Crystal, Symmetry, Method, Formation energy [eV per atom]
monoclinic Ta3Ir2Co6Al, No. 8, GGA-PBEsol, -0.3